At the DFT (r2SCAN) level, Pt5As (space group C2/m) shows a ρλ figure of merit along the worst transport axis of 16.8 ×10⁻¹⁶ Ω m².